{"formula": "Ba8Bi4OF2", "sg": "I4/mmm", "xc": "r2SCAN+rVV10", "remark": "has imaginary modes; without LO-TO splitting", "highest Γ-point phonon frequency [cm⁻¹]": 265}